compound	space group	system	theory	remark	result
pseudobrookite Sc2TiO5	-	-	PBEsol	-	volume 12.3 Å³/atom
orthorhombic K2PtI3Br	Amm2, No. 38	-	PBEsol	doubtful	hole mass (harmonic mean over directions) 2.174 m_e
orthorhombic Ti2Cu	Fmmm, No. 69	-	PBEsol	-	density of states within about 0.4 eV of the Fermi level 0.791 states/eV per atom
Ir2Ni	Immm	(001) surface, 11.7 Å film	optB88-vdW	-	density of states within about 0.2 eV of the Fermi level 1.483 states/eV per atom
tetragonal perovskite SrNbO3	I4/mcm, No. 140	neutral vacant O site (Vac_O) (6-fold site), 40-atom cell	r²SCAN	-	density of states within about 0.4 eV of the Fermi level 0.299 states/eV per atom
hexagonal PdCd3	P63/mmc, No. 194	-	AM05	-	density of states within about 0.4 eV of the Fermi level 0.364 states/eV per atom
orthorhombic Pd3Te2	Cmcm, No. 63	Cd-for-Pd substitution (Cd_Pd) (9-fold site), 5.56% Cd	r2SCAN+SOC	-	density of states within about 0.4 eV of the Fermi level 0.502 states/eV per atom
LaMn2Al2C	P4/mmm	neutral La vacancy, 24-atom cell	LDA	-	density of states within about 0.4 eV of the Fermi level 0.674 states/eV per atom; spin polarisation near the Fermi level -23.74 %; largest spin moment on one atom 1.185 μB
monoclinic In3BiSe	P21/m, No. 11	(1 0 0)-oriented surface, 13.0 Å film	r²SCAN	-	work function 4.44 eV
tetragonal Sr3CaF8	I4/mmm, No. 139	Ag-for-Ca substitution (Ag_Ca), 1 in 4	PBEsol	-	substitution energy 9.46 eV
Al3GaNPAs2	Cm	-	r2SCAN0	-	volume 18.2 Å³/atom
NbPtS2Se2	Pm	sheet, 5 layers	HSEsol	-	calculated band gap 0.00 eV
BaAg3In	-	(100)-oriented slab, about 8 Å thick, with Zn for the outermost Ag	HSE06	-	calculated band gap 0.00 eV
Mn2Ga2Sn	-	(0001) film, about 15 Å thick (on the ordered crystal's own axes), with Al for the outermost Ga	PBEsol	-	magnetic moment 0.92 μB/atom
rhombohedral Ge4S2SeTe	R3m, No. 160	-	PBEsol	-	hole mass (harmonic mean over directions) 0.170 m_e; shear modulus (Hill average) 30.52 GPa; Young's modulus (Hill average) 75.86 GPa; elastic constant C11 117.0 GPa; elastic constant C12 28.10 GPa
baddeleyite (zirconia)	-	Au-for-Zr substitution (Au_Zr), 1 in 8	r2SCAN-L	-	net spin moment of the cell 1 μB; largest spin moment on one atom 0.349 μB
LaAuO3	P21/m	Co substituting for Au, 1 in 6	PBEsol	-	net spin moment of the cell 2 μB; largest spin moment on one atom 1.548 μB
orthorhombic copper(II) selenide	-	P-for-Se substitution (P_Se) (4-fold site), 1 in 18	LDA	-	density of states within about 0.4 eV of the Fermi level 0.425 states/eV per atom
tetragonal LaV2Si2C	P4/mmm, No. 123	Al-for-Si substitution (Al_Si), 1 in 8	OFR2	doubtful: it includes the strain energy of another functional's geometry	substitution energy 0.70 eV
YScSb	P4/nmm	(100) surface, 6.4 Å film	r2SCAN+SOC	-	density of states within about 0.2 eV of the Fermi level 1.269 states/eV per atom
TaMo7N8	Cm	P substituting for N (site 5 of 6), 1 in 16	r²SCAN	-	lattice constant a 10.15 Å; lattice constant b 5.819 Å; lattice constant c 5.683 Å; mean distance from the doped site to its 6 nearest neighbours 2.368 Å; change in volume per atom 3.126 %
orthorhombic Ru2PtCuAl2	Cmmm, No. 65	(1 0 0)-oriented surface, 8.3 Å film	PBEsol	-	work function 4.92 eV
orthorhombic Sc8TaSbS4	Amm2, No. 38	-	r²SCAN	doubtful: the cell and its end members may not have kept one structure	energy of mixing from Sc4SbS2 and Sc4TaS2 in the Cmcm structure -16.68 meV/atom
Ag2BiO3	Pnn2	-	OFR2	doubtful: it includes the strain energy of another functional's geometry	formation energy -0.62 eV/atom
tetragonal Hf4ZrC2N3	I4mm, No. 107	(1 1 0)-oriented surface, 4.6 Å film	HISS	doubtful: it includes the strain energy of another functional's geometry	surface energy 1.86 J/m2
monoclinic Ba2VPO7	Cm, No. 8	neutral O self-interstitial (O_i), 33-atom cell, from the pure elements	HSE06	-	formation energy 0.87 eV
tetragonal Ti2NbCN2	I4/mmm, No. 139	neutral vacant C site (Vac_C), 30-atom cell	r2SCAN+rVV10	-	density of states within about 0.4 eV of the Fermi level 0.392 states/eV per atom
gamma′-Pt3Al	-	Sn-for-Pt substitution (Sn_Pt), 1 in 24	HSE06	doubtful: it includes the strain energy of another functional's geometry	substitution energy -0.66 eV
tetragonal Zr2NbSi2	P4/mbm, No. 127	Mn-for-Nb substitution (Mn_Nb), 1 in 6	r2SCAN+rVV10	-	substitution energy 0.76 eV
Ti6Ni7	R-3m	(10-11) surface, 4.0 Å film	MEAM (force field)	-	surface energy 2.85 J/m2
orthorhombic In3Ga3As2Sb4	Pmm2, No. 25	-	HSE06	-	calculated widest gap near the Fermi level 0.219 eV; calculated gap between filled and empty levels 0.219 eV
cubic NbIrCu4	F-43m, No. 216	neutral Nb antisite on the Cu site (Nb_Cu), 24-atom cell, from the pure elements	r2SCAN+SOC	-	formation energy 1.69 eV